compound & symmetry & system & theory & remark & result \\
\hline
monoclinic AgCu2Ru & P2/m & keeping the NiAgCu2 lattice & LDA & - & density of states within about 0.2 eV of the Fermi level 0.643 states/eV per atom; mean Fermi velocity 3.944 10⁵ m/s \\
tetragonal Co2MoTi & I4/mmm & - & r²SCAN & - & density of states within about 0.2 eV of the Fermi level 1.100 states/eV per atom; mean Fermi velocity 3.349 10⁵ m/s \\
hexagonal Co2MoPt3 & P-6m2 & - & HLE17 & - & density of states within about 0.2 eV of the Fermi level 1.058 states/eV per atom; spin polarisation near the Fermi level -39.38 %; largest spin moment on one atom 1.937 μB \\
rhombohedral Eu3SnTe5Zn & R3m & under 1 GPa & PBEsol & doubtful & density of states within about 0.2 eV of the Fermi level 1.248 states/eV per atom \\
cubic CuO6ScSr2 & Fm-3m & - & r²SCAN & - & density of states within about 0.2 eV of the Fermi level 0.430 states/eV per atom \\
tetragonal MoNb2Ru & P4/mmm & - & PBEsol & - & density of states within about 0.2 eV of the Fermi level 0.488 states/eV per atom; shear modulus (Hill average) 98.59 GPa; Young's modulus (Hill average) 260.9 GPa; elastic constant C11 419.2 GPa; elastic constant C12 170.2 GPa; elastic constant C13 150.4 GPa \\
monoclinic Mo2S3Se3Ta & Cm & - & r2SCAN+rVV10 & - & density of states within about 0.2 eV of the Fermi level 0.220 states/eV per atom \\
AgCu5 & P2/m & - & r²SCAN & - & density of states within about 0.2 eV of the Fermi level 0.267 states/eV per atom; shear modulus (Hill average) 44.17 GPa; Young's modulus (Hill average) 120.5 GPa; Poisson's ratio (Hill average) 0.364; longitudinal speed of sound in a polycrystal 4.682 km/s; transverse speed of sound in a polycrystal 2.164 km/s \\